First-principles data

Bi2Se2Te, sheet / CHGNet 0.3.0 (machine-learned potential) (remark: without LO-TO splitting) / top zone-centre optical mode 104 1/cm
WAg in Pm-3m, at 8 GPa / LDA / average DOS within approximately ±0.2 eV of the Fermi level 1.166 states/eV per atom / mean magnitude of the group velocity on the Fermi surface 4.139 10⁵ m/s